{"formula": "β-ZrF₄(100) with one added ZrF₄ unit", "case": "reaction ZrBr2* + F* + HBr(g) → ZrBr3* + HF(g) at the added Zr atom (originally bonded to 6 F), surface area of 1.54 nm² per cell", "xc": "HSE06-D3(BJ)//r2SCAN+rVV10", "remark": "not checked against measurements; a state may be metastable", "ligand uptake energy (negative = exothermic) [eV]": -0.04}
{"formula": "interfacial N dangling bond backed by three Ga, with F added, in Si₃N₄ on the polar faces of GaN", "case": "1.0 Å into the GaN from its (000-1) nitrogen-face interface with Si₃N₄ (interface 2)", "xc": "hybrid DFT (HSE06)", "remark": "one site in one model; the passivant doesn't stay bonded at the defect; the defect moves or rebonds away from this site; its depth differs with its charge", "integrated spin density in charge state -1 [Bohr magnetons]": 1, "d(F–Si), shortest bond of the F atom, q = -1 [Å]": 1.677, "IAO charge of the F atom, charge state -1 [e]": -0.57, "Hirshfeld spin on the main spin-bearing atom, N, q = -1 [Bohr magnetons]": 0.75}
{"formula": "an antiparallel bilayer of MgBr2 on GaSe midway between AbbA BaC and AbbA CbA stacking", "case": "sites lettered from the bottom, anions in capitals, strained to a common lattice", "xc": "rev-vdW-DF2", "remark": "not checked against measurements; sensitive to the choice of valence shells", "sliding energy relative to the AbbA BaC registry [meV per unit cell]": 10.72, "vdW gap d_vdW (atomic plane to atomic plane) [Å]": 3.373}
{"formula": "rock-salt magnesium oxide", "case": "Ga_Mg–Ti_Mg, minimum-energy configuration at every charge state", "xc": "DFT (r2SCAN)", "remark": "the pair may not be bound; not checked against measurements", "(2+/+) double donor level above the valence band [eV]": 3.81, "pressure dependence of the (+2/+1) level above E_V, d(E_T − E_V)/dP [meV/GPa]": 0, "pressure coefficient of E_C − ε(+2/+1) [meV/GPa]": 61}
{"formula": "alpha-alumina", "case": "Hf_Al–Hf_Al, charge -2, atom: Hf with 6 O at 2.02 to 2.29 Å, part of the defect", "xc": "PBEsol ΔSCF on r2SCAN geometries", "remark": "such values missed their lab check, which had only other elements; the frozen core may make Hf's shifts 10 to 20% too large; less sure, as charge may have moved towards the hole", "Hf 4f binding energy minus that of hafnium substituting for aluminum in charge state +1 [eV]": -4.54}
{"formula": "amorphous In-Ga-Zn oxide (In:Ga:Zn = 1:2:1)", "case": "O atom (bonded to 3 In and 1 Ga; to 2 In and 1 Ga without the defect; 2.92 Å from the defect) at an O vacancy holding two H (charge 0; as two H on metals; the missing O was bonded to 2 In, 1 Ga and 1 Zn; nearest metals Zn at 2.1 Å, In at 2.2 Å, Ga at 2.3 Å, In at 2.4 Å and In at 3.3 Å)", "xc": "LAK on r2SCAN geometries", "remark": "such values missed their lab check; a learned potential made the glass", "¹⁷O NMR quadrupolar coupling parameter C_Q [MHz]": -2.53}
{"formula": "O vacancy near the interface of SiO2 on Si3N4 (model 2)", "case": "within a-SiO₂, 2.2 Å beyond interface 1, first shell of 2 Si", "xc": "hybrid DFT (HSE06)", "remark": "one site in one model; this method missed its lab check", "vertical defect level above the valence band edge of amorphous Si₃N₄, charge state -1 to 0 [eV]": 2.66, "ionic relaxation energy in charge state 0 after a vertical transition from charge state -1 [eV]": 1.47, "mass-weighted structural difference between the equilibrium geometries in charge states 0 and -1 [amu^½ Å]": 4.7}
{"formula": "pre-reactive complex for the protonolysis reaction Sn(CH₃)₂F₂ + HF → Sn(CH₃)F₃ + CH₄ in the gas phase", "case": "multiplicity = 1", "xc": "ωB97X-D3(BJ)", "scissile Sn–C bond distance [Å]": 2.10, "Mayer bond index of the Sn-C bond that the reaction cleaves": 1.09, "scissile H–F bond distance [Å]": 0.95, "Mayer bond index of the H-F bond that the reaction cleaves": 0.87, "d(Sn–F) for the bond formed by the reaction [Å]": 3.00, "Mayer bond order (MBO) of the Sn–F bond created during the reaction": 0.11}
{"formula": "HfC", "sg": "Fm-3m", "case": "Cl trapped at a vacancy of Hf, Cl next to 5 Hf and 5 C, host C displaced off the lattice sites, including the vacancy's formation, Cl taken from Cl2 gas, removed Hf referred to the pure element", "xc": "r2SCAN+rVV10 on rescaled r2SCAN geometries", "remark": "not checked against measurements", "solution energy without ZPE correction [eV]": 6.99, "energy of dissolution (r2SCAN ZPVE included) [eV]": 7.03}
{"formula": "gaseous RhOI", "case": "name: iodooxorhodium", "xc": "binary-encounter-Bethe (BEB) theory on G0W0 levels//ωB97X-D3(BJ)", "remark": "not checked against measurements", "total electron-impact ionization cross section at 10 eV [Å²]": 0.191, "total electron-impact ionization cross section at 12 eV [Å²]": 1.22, "total electron-impact ionization cross section at 15 eV [Å²]": 3.12, "total electron-impact ionization cross section at 20 eV [Å²]": 5.94, "total electron-impact ionization cross section at 30 eV [Å²]": 9.50, "total electron-impact ionization cross section at 50 eV [Å²]": 12.1}
{"formula": "nitrided SiO₂ on the (11-20) face of 4H-SiC", "case": "O atom (bonded to 2 Si at 1.59 to 1.74 Å with an angle of 128°; 2.2 Å from the defect's centre; 4.0 Å into the amorphous SiO2 from the interface) at interstitial H (charge -1; 3.5 Å into the amorphous SiO2 from the interface) in a stack", "xc": "PBEsol ΔSCF on HSE06 geometries", "remark": "atoms' shifts narrowly missed their lab check; one small model of the interface", "O 1s binding energy shift with respect to the same atom without the defect [eV]": -2.31, "O 1s binding-energy shift excluding final-state screening, vs. the same atom with no defect [eV]": -2.11, "ΔE_B^final(O 1s), screening term only, vs. the same atom without the defect [eV]": -0.20}
{"formula": "baddeleyite-type hafnium oxide", "case": "In_Hf–Hᵢ, charge -1, spin 1/2, about C1 symmetry, nucleus: O with 4 Hf at 2.12 to 2.28 Å, 2.14 Å from the atom with the most spin", "xc": "DD-PBE0 on HSE06 geometries", "remark": "this charge is never the stable one", "¹⁷O hyperfine coupling (A_xx + A_yy + A_zz)/3 [MHz]": -2.84, "¹⁷O dipolar hyperfine coupling T (A∥ = a_iso + 2T) [MHz]": -6.96, "Voronoi atomic spin population ρ [electrons]": 0.087}
{"formula": "TaN", "sg": "P-6m2", "case": "dissolved Fe, rich limits set by the pure elements or spontaneous vacancies, ignoring other compounds", "xc": "PBEsol on r2SCAN geometries", "remark": "not checked against measurements; this route is in doubt", "equilibrium E_a for interstitial diffusion from the ground-state site, Ta-rich [eV]": 8.01, "equilibrium E_a for interstitial diffusion from the ground-state site, N-rich [eV]": 10.68}
{"formula": "Nb₂N (diniobium nitride)", "sg": "P-31m", "case": "potassium diffusing by the vacancy mechanism, Nb-site substitutional–vacancy pair, vacancy also on the Nb site", "xc": "PBEsol on r2SCAN geometries", "remark": "not checked against measurements; activation energies built on it missed their lab check", "migration barrier within the (001) plane [eV]": 4.59, "E_m (3D), upper bound [eV]": 4.80, "E_saddle,max (solute hops) − E_min (solute–vacancy pair) [eV]": 4.00}
{"formula": "a-InGaZnO (In:Ga:Zn = 1:3:6)", "case": "Ga atom (bonded to 4 O at 1.81 to 1.83 Å), quenched structure 8, no defects", "xc": "LAK on r2SCAN geometries", "remark": "such values missed their lab check; a learned potential made the glass", "NQCC C_Q for Ga-71 [MHz]": -5.0}
{"formula": "diffusion of Al along the Cu(111)–Ti(0001) coincidence boundary", "case": "4:3 surface cells in registry, relative rotation 30°, titanium strained by -0.6% and -0.6%", "xc": "RPBE", "remark": "the same calculation in r2SCAN missed its lab check; an idealized interface; may depend on the cell's width", "E_m(Al_i) along [-101], interstitial or interstitialcy [eV]": 0.90, "E_m(Al_i) along [1-21], interstitial or interstitialcy [eV]": 0.90}
{"formula": "a-InGaZnO (In:Ga:Zn = 2:1:1)", "case": "O atom (bonded to 3 In; 2.65 Å from the defect) at an O vacancy holding one H (charge -1; as H on metal; the missing O was bonded to 1 In, 2 Ga and 1 Zn; nearest metals Ga at 1.6 Å, Ga at 1.6 Å, Zn at 2.1 Å, In at 2.1 Å and In at 3.7 Å)", "xc": "LAK on r2SCAN geometries", "remark": "such values missed their lab check; a learned potential made the glass; it may ionize in a larger cell; metals trap two of the electrons, and in HSE06 such forms are almost never as stable as charge +1", "¹⁷O NMR quadrupolar coupling parameter C_Q [MHz]": -2.87}
{"formula": "Ir(111)-(2×2) with 0.25 ML of O in fcc sites", "case": "surface O atom (bonded to Ir, and to W of the adsorbate; 0.8 Å above the adsorbate-free surface's top heavy atom) beside reacted WOCl4 (split into Cl3OW (on Ir and O) and Cl (on Ir)), surface coverage 0.98 nm⁻²", "xc": "r2SCAN ΔSCF on r2SCAN+rVV10 geometries", "remark": "its lab check passed, but had no case like this; other products may be lower", "O 1s BE (vs. E_F, one-point calibration to experiment) [eV]": 530.29}
{"formula": "BAs (F-43m) with 6.25% of the B atoms replaced by Si (2.3×10²¹ cm⁻³)", "case": "periodic dopants in the neutral charge state, lattice vectors of the r2SCAN-relaxed undoped host, spin-orbit effects omitted", "xc": "HSE06 on r2SCAN geometries", "remark": "this method missed its lab check", "electron optical effective mass [m0]": 0.389, "Drude plasma frequency [eV]": 2.85}
{"formula": "cubic diamond (carbon)", "case": "Al_C–Hᵢ, spin state with total moment 0 μB for defect charge 0 and 1 μB for defect charge -1", "xc": "hybrid DFT (HSE06)", "remark": "the pair isn't bound at some charges; such energies were too low in their lab check", "vertical excitation energy from the defect level to the CBM, initial charge state -1 [eV]": 2.73, "vertical photoluminescence energy for hole capture at charge -1 [eV]": 2.57}
{"formula": "second intermediate in the aqueous cleavage of the Si-C bond of SiF3-CH2SiH3 (a cluster model of SiC or SiCO) by NH2O⁻", "case": "3 further explicit waters, etchant at 1 mol/L, associative path; at this point: adduct", "xc": "ωB97M-V/SMD//B3LYP-D4", "Wiberg bond order between the central Si and the leaving C": 0.70, "net atomic charge of the silicon centre from intrinsic atomic orbitals [e]": 1.84, "IAO charge on the leaving C [e]": -1.10}
{"formula": "a-InGaZnO (In:Ga:Zn = 5:1:6)", "case": "O atom (bonded to 2 In and 2 Zn at 2.02 to 2.23 Å), quenched structure 5, no defects", "xc": "LAK on r2SCAN geometries", "remark": "such values missed their lab check; a learned potential made the glass", "¹⁷O NMR quadrupolar coupling parameter C_Q [MHz]": 2.75}
{"formula": "w-indium nitride", "case": "point defect Mn_In", "xc": "DD-RSH-CAM", "nearest-neighbour Mn–N distance, charge state +2 [Å]": 1.95, "magnitude of the Mn displacement from its lattice site for defect charge +2 [Å]": 0.01, "nearest-neighbour Mn–N distance, charge state +1 [Å]": 1.97, "magnitude of the Mn displacement from its lattice site for defect charge +1 [Å]": 0.01, "nearest-neighbour Mn–N distance, charge state 0 [Å]": 2.00, "magnitude of the Mn displacement from its lattice site for defect charge 0 [Å]": 0.04}
{"formula": "wurtzite aluminum nitride", "case": "B_Al–Mg_Al, charge +1, spin 1, about Cs symmetry, nucleus: Mg with 4 N at 1.99 to 2.35 Å, part of the defect, 2.88 Å from the atom with the most spin", "xc": "hybrid DFT (HSE06)", "remark": "the isotropic part lacks core polarization", "principal value of A(²⁵Mg) with the lowest magnitude [MHz]": 2.83, "²⁵Mg HFC principal component A_ii (middle in magnitude) [MHz]": 5.06, "²⁵Mg HFC principal component A_ii (largest in magnitude) [MHz]": 5.17}